Calculated properties

rhombohedral TiNb$_2$Ru$_4$Al (space group R$\bar{3}$m) / r2SCAN / bulk modulus B$_0$: 245 GPa
tetragonal Sr$_2$Zn$_3$Ga$_4$Si (space group P$\bar{4}$m2), biaxially strained by -1.6% in the (001) plane / r2SCAN / out-of-plane strain normal to (001): 1.411 %
tetragonal WIr$_4$ (space group I4/m) / EV93 / computed band-gap energy: 0.00 eV
hexagonal Ti$_2$MoTe$_6$ (space group P$\bar{6}$m2) / HSE06 / computed minimum direct energy gap: 1.034 eV
orthorhombic CoFe$_7$B$_4$ (space group Amm2), P = 9 GPa / PBEsol+DMFT / largest long-lived d-shell local moment in the paramagnetic state: 1.048 Bohr magnetons / maximum short-time (τ = 0) d-shell moment: 1.970 Bohr magnetons / quasi-particle mass in units of the bare band mass: 2.008
Ti3SiC (space group Pm-3m) / r2SCAN / enthalpy of formation: -0.67 eV atom⁻¹
trigonal Sr$_6$IrO (space group P$\bar{3}$1m), [0001] axis strained uniaxially by -0.8% / HISS / volume: 40.3 Å3/atom
monoclinic UCd$_2$O$_5$ (space group C2/c), biaxially strained by +1% in the (001) plane / HSE06 (remark: doubtful) / average electron effective mass: 9.13 m_0
rhombohedral CaLa$_2$MnO$_6$ (space group R$\bar{3}$) / WC / largest atomic spin magnetic moment: 2.692 Bohr magnetons
trigonal MgHg$_2$Te$_3$ (space group P$\bar{3}$m1), with the lattice vectors of CdHg$_2$Te$_3$ / HSE06 / near-Fermi-level density of states (DOS, window half-width ≈ 0.2 eV): 0.442 states/eV per atom
ZrSeTe (space group P2/m) / vdW-DF2 (remark: doubtful: it includes the strain energy of another functional's geometry) / E − E(C2/m ordering): 8.051 meV atom⁻¹
tetragonal LaZn$_2$GeSb (space group P4/nmm) / PET-OMat-S (machine-learned potential) / minimum optical phonon frequency ω$_{min}$ at the Γ point (imaginary modes negative): 33.47 cm^-1
TeO2Cl2 (space group Fdd2) / r2SCAN0 / computed band-gap energy: 4.52 eV
trigonal ordered Ga$_{0.5}$Al$_{0.5}$P (space group P3m1), biaxially strained by -2% in the (0001) plane / PBEsol / minimum optical phonon frequency ω$_{min}$ at the Γ point (imaginary modes negative): 85.21 cm^-1 / ε$_∞$ (isotropic average): 9.394 / polarization-averaged long-wavelength refractive index: 3.065
monoclinic SnGe$_6$S$_2$Se$_5$ (space group C2/m) / PET-MAD-S 1.6 (machine-learned potential) / volume: 23.0 Å3/atom
hexagonal Ir$_7$Pd$_2$ (space group P$\bar{6}$2m) / PBEsol+DMFT / largest long-lived d-shell local moment in the paramagnetic state: 0.054 Bohr magnetons / maximum short-time (τ = 0) d-shell moment: 0.837 Bohr magnetons / quasi-particle mass in units of the bare band mass: 1.019